At the DFT (r2SCAN) level, rhombohedral ScCrS3 (space group #148) shows an average voltage vs. Li down to 0.05 V of 0.92 V, a Li storage capacity down to 0.05 V of 833 mAh/g and a volume expansion on discharge to 0.05 V vs. Li metal of 84 %. At the DFT (r2SCAN) level, CuPa2O6 (space group Cmce) shows an average voltage vs. Li down to 0.05 V of 0.62 V, a Li storage capacity down to 0.05 V of 517 mAh/g and a volume expansion on discharge to 0.05 V vs. Li metal of 86 %. According to r²SCAN+rVV10, rhombohedral FeVO3 (space group #148) has an average voltage vs. Li down to 0.05 V of 1.18 V, a Li storage capacity down to 0.05 V of 1039 mAh/g and a volume expansion on discharge to 0.05 V vs. Li metal of 94 %. At the r²SCAN+rVV10 level, monoclinic UMoO4 (space group #13) shows an average voltage vs. Li down to 0.05 V of 0.81 V, a Li storage capacity down to 0.05 V of 539 mAh/g and a volume expansion on discharge to 0.05 V vs. Li metal of 67 %. At the DFT (r2SCAN) level, monoclinic U2TiO6 (space group #15) shows an average voltage vs. Li down to 0.05 V of 0.33 V, a Li storage capacity down to 0.05 V of 519 mAh/g and a volume expansion on discharge to 0.05 V vs. Li metal of 74 %. According to r²SCAN+rVV10, monoclinic UTiO5 (space group #4) has an average voltage vs. Li down to 0.05 V of 0.74 V, a Li storage capacity down to 0.05 V of 708 mAh/g and a volume expansion on discharge to 0.05 V vs. Li metal of 62 %. At the DFT (r2SCAN) level, cubic NbO (space group #221) shows an average voltage vs. Li down to 0.05 V of 0.75 V, a Li storage capacity down to 0.05 V of 492 mAh/g and a volume expansion on discharge to 0.05 V vs. Li metal of 67 %. At the r²SCAN+rVV10 level, ScThS3 (space group Cmcm) shows an average voltage vs. Li down to 0.05 V of 0.36 V, a Li storage capacity down to 0.05 V of 431 mAh/g and a volume expansion on discharge to 0.05 V vs. Li metal of 81 %. According to DFT (r2SCAN), UNpTiO6 (space group Pc) has an average voltage vs. Li down to 0.05 V of 0.32 V, a Li storage capacity down to 0.05 V of 505 mAh/g and a volume expansion on discharge to 0.05 V vs. Li metal of 72 %. At the r²SCAN+rVV10 level, orthorhombic PaUO5 (space group #46) shows an average voltage vs. Li down to 0.05 V of 0.43 V, a Li storage capacity down to 0.05 V of 488 mAh/g and a volume expansion on discharge to 0.05 V vs. Li metal of 92 %. At the DFT (r2SCAN) level, hexagonal U3O8 (space group #189) shows an average voltage vs. Li down to 0.05 V of 0.61 V, a Li storage capacity down to 0.05 V of 509 mAh/g and a volume expansion on discharge to 0.05 V vs. Li metal of 51 %. At the DFT (r2SCAN) level, monoclinic ordered Zr1.5Ti0.5S3 (space group #12) shows an average voltage vs. Li down to 0.05 V of 0.76 V, a Li storage capacity down to 0.05 V of 626 mAh/g and a volume expansion on discharge to 0.05 V vs. Li metal of 83 %. According to DFT (r2SCAN), cubic Li3Sn (space group #225) (metal: Li, role: anode, start: crystal) (remark: the crystal is unstable) has an average voltage vs. Li down to 0.05 V of 0.31 V. At the DFT (r2SCAN) level, tetragonal Li2MgF4 (space group #91) (metal: Li, role: anode) shows an average voltage vs. Li down to 0.05 V of 0.51 V, a Li storage capacity down to 0.05 V of 587 mAh/g and a volume expansion on discharge to 0.05 V vs. Li metal of 35 %. At the DFT (r2SCAN) level, monoclinic PaUTiO6 (space group #7) shows an average voltage vs. Li down to 0.05 V of 0.27 V, a Li storage capacity down to 0.05 V of 510 mAh/g and a volume expansion on discharge to 0.05 V vs. Li metal of 77 %. According to r²SCAN+rVV10, monoclinic MoO2 (space group #14) has an average voltage vs. Li down to 0.05 V of 1.39 V, a Li storage capacity down to 0.05 V of 838 mAh/g and a volume expansion on discharge to 0.05 V vs. Li metal of 93 %.